Sr2Ni2O5 [No. 46] | r2SCAN | heat of formation -1.94 eV atom⁻¹